Simulation summary

compound; symmetry; method; result
SrZrBi₂; R3̄m; r2SCAN+rVV10; "number of electrons in occupied 4d states per Zr atom 2.8; band center ε_4d − EF of occupied Zr states -2.28 eV; number of electrons in occupied 6s states per Bi atom 1.7; band center ε_6s − EF of occupied Bi states -10.82 eV; number of electrons in occupied 6p states per Bi atom 4.1; band center ε_6p − EF of occupied Bi states -2.30 eV"
Ba2SrAl; P4/mmm; r2SCAN; "number of electrons in occupied 5p states per Ba atom 6.0; band center ε_5p − EF of occupied Ba states -14.28 eV; number of electrons in occupied 3p states per Al atom 2.9; band center ε_3p − EF of occupied Al states -0.97 eV"
LaAuAl₄Si₂; R3̄m; r2SCAN; "number of electrons in occupied 5d states per La atom 2.1; band center ε_5d − EF of occupied La states -2.74 eV; number of electrons in occupied 4f states per La atom 0.2; band center ε_4f − EF of occupied La states -1.91 eV; number of electrons in occupied 5d states per Au atom 9.5; band center ε_5d − EF of occupied Au states -6.71 eV"
Ni₈AlAs₂; Immm; r2SCAN; "number of electrons in occupied 4p states per As atom 3.8; band center ε_4p − EF of occupied As states -5.59 eV"
DyPd₂Ge; Pnma; r2SCAN; "number of electrons in occupied 4p states per Ge atom 3.0; band center ε_4p − EF of occupied Ge states -3.56 eV"
Pb₂UO₂(TeO₃)₃; P2₁/c; r2SCAN; "number of electrons in occupied 5f states per U atom 2.5; band center ε_5f − E_VBM of occupied U states -2.18 eV; number of electrons in occupied 5s states per Te atom 1.4; band center ε_5s − E_VBM of occupied Te states -7.92 eV; number of electrons in occupied 5p states per Te atom 1.9; band center ε_5p − E_VBM of occupied Te states -3.94 eV"
Ba₂PF; P3m1; r2SCAN+rVV10; "number of electrons in occupied 5p states per Ba atom 6.0; band center ε_5p − E_VBM of occupied Ba states -12.65 eV; number of electrons in occupied 3p states per P atom 4.8; band center ε_3p − E_VBM of occupied P states -0.33 eV; number of electrons in occupied 2p states per F atom 5.7; band center ε_2p − E_VBM of occupied F states -5.08 eV"
Ca₃CePu₂N₆; C2/m; r2SCAN; "number of electrons in occupied 5d states per Ce atom 1.7; band center ε_5d − E_VBM of occupied Ce states -2.74 eV; number of electrons in occupied 4f states per Ce atom 0.9; band center ε_4f − E_VBM of occupied Ce states -1.63 eV; number of electrons in occupied 6d states per Pu atom 1.7; band center ε_6d − E_VBM of occupied Pu states -2.92 eV"
BaCaPdAg; R3m; r2SCAN; "number of electrons in occupied 5p states per Ba atom 6.0; band center ε_5p − EF of occupied Ba states -14.11 eV; number of electrons in occupied 4d states per Pd atom 9.7; band center ε_4d − EF of occupied Pd states -2.61 eV; number of electrons in occupied 4d states per Ag atom 9.9; band center ε_4d − EF of occupied Ag states -5.08 eV"
BaTi₆O₁₂; C2/m; r2SCAN+U; "number of electrons in occupied 5p states per Ba atom 5.9; band center ε_5p − E_VBM of occupied Ba states -13.66 eV; number of electrons in occupied 3d states per Ti atom 1.9; band center ε_3d − E_VBM of occupied Ti states -5.28 eV; number of electrons in occupied 2p states per O atom 5.0; band center ε_2p − E_VBM of occupied O states -5.03 eV"
VPd₆Cd; P4/mmm; r2SCAN; "number of electrons in occupied 3d states per V atom 3.7; band center ε_3d − EF of occupied V states -2.16 eV; number of electrons in occupied 4d states per Pd atom 9.3; band center ε_4d − EF of occupied Pd states -2.75 eV; number of electrons in occupied 4d states per Cd atom 10; band center ε_4d − EF of occupied Cd states -8.68 eV"
Cr₄RhIr₇; P1̄; r2SCAN; "number of electrons in occupied 3d states per Cr atom 5.0; band center ε_3d − EF of occupied Cr states -2.30 eV; number of electrons in occupied 4d states per Rh atom 8.2; band center ε_4d − EF of occupied Rh states -3.45 eV; number of electrons in occupied 5d states per Ir atom 7.9; band center ε_5d − EF of occupied Ir states -3.76 eV"